Compound, Space group, Method, Formation energy [eV/atom]
Zr2TiMoS8, P-3m1, rev-vdW-DF2, -1.35
C12H18Cd2Cl4N6Te2, "P-1, no. 2", PET-OMAD-S+D3(BJ) (machine-learned potential), -0.21